Computed values

DFT-PBEsol run on a single W adatom at an A step (with a square microfacet) of Zn(0001) (remark: the same calculation in r2SCAN+rVV10 missed its lab check on barriers; the adatom is metastable, as it's lower once it enters or rearranges the surface; the adatom is partly embedded, or the surface buckles under it; probably depends on the cell's size) finished: activation energy for adatom hopping along the foot of the step = 1.220 eV